Simulation summary

hybrid DFT (HSE06) predicts that KYbBr3 [#221] (-0.75% biaxial strain in the (111) plane) (remark: 4f levels left out) has a calculated band gap of 5.1 eV.

rev-vdW-DF2 predicts that SnCdSeTe [#11] (on the lattice of SnGeSeTe) has a calculated band gap of 0.0 eV.

DFT-PBEsol gives Sc3Mn2IrSnGe2 [#38] an average DOS within approximately ±0.2 eV of the Fermi level of 0.713 states/eV per atom, a spin polarisation near the Fermi level of -33.26 % and a maximum local spin moment of 2.580 μ_B.

DFT (r2SCAN) predicts that Zn3CdHgSeTe4 [#6] has a unit-cell edge length a of 7.606 Å, a b-axis lattice constant of 4.390 Å, a lattice parameter c of 18.14 Å, a calculated density of 6.085 g/cm³, a mean nearest-neighbour distance of 2.641 Å and a β angle of the conventional unit cell of 98.16 deg.

AM05 gives ZrRhAl5 [#123] an average DOS within approximately ±0.2 eV of the Fermi level of 0.326 states/eV per atom.

hybrid DFT (HSE06) gives Cs2KRbMg2Cd2Sb4 [#42] (+2.4% uniaxial strain along [100], other dimensions held) a calculated direct band gap of 0.788 eV, a hole effective mass (harmonic mean over directions) of 0.395 m0, an energy relative to the unstrained structure of 2.972 meV/atom and a uniaxial stress (tension positive) of 1.084 GPa.

DFT-PBEsol gives Ga4As3Sb [#115] a cell volume per atom of 24 Å³/atom.

DFT (r2SCAN) predicts that La6CoSn2 [P-62m] has a cell volume per atom of 31 Å³/atom.

EV93 gives CSe2 [#60] (at 6 GPa) (remark: doubtful) a hole effective mass (harmonic mean over directions) of 0.407 m0.

AM05 gives Cu2In [#139] a calculated band gap of 0.0 eV.

DFT-PBEsol gives Nb5Se4 [#87] (+0.75% uniaxial strain along [100]) an average DOS within approximately ±0.2 eV of the Fermi level of 0.537 states/eV per atom, an energy relative to the unstrained structure of 0.266 meV/atom and a uniaxial stress (tension positive) of 0.678 GPa.

HSE12 predicts that Cs2KSnOF5 [#107] (-1.6% uniaxial strain along [110]) has a calculated direct band gap of 5.239 eV.